Calculated properties

the reaction SiHOCH(CH3)2* → SiOCH(CH3)2* + H* on Si-terminated C49-TiSi2(021) (axes a < c < b) / harmonic transition-state theory on rev-vdW-DF2 (remark: this method missed its lab check on barriers) / log10 of the backward rate constant in s⁻¹ (300 °C, per site at unit coverages): 6.5
dissociation of adsorbed Ru(cyclo[CCHCHCHCH])(C$_2$H$_5$)(CO)$_2$ into Ru(C$_2$H$_5$)(CO)$_2$* and cyclo[CCHCHCHCH]* on Ru(0001) / harmonic transition-state theory on rev-vdW-DF2 (remark: this method missed its lab check on barriers) / log10 of the backward rate constant in s⁻¹ (300 °C, per site at unit coverages): 7.7
*AlHF$_2$ → *AlF$_2$ + *H over Mo(110) / harmonic transition-state theory on RPBE//rev-vdW-DF2 / log10 of the backward rate constant in s⁻¹ (300 °C, per site at unit coverages): 12.9 / log10 of the reaction probability per collision from the gas (300 °C): 0.0
surface reaction AlClI$_3$_ads → AlClI$_2$_ads + I_ads on RhAl(110), Al/Rh termination / harmonic transition-state theory on RPBE//rev-vdW-DF2 (remark: a pose with a barely broken bond is lower; the saddle is mainly another motion than the bond's breaking; further bonds break past the saddle) / log10 of the backward rate constant in s⁻¹ (300 °C, per site at unit coverages): 5.0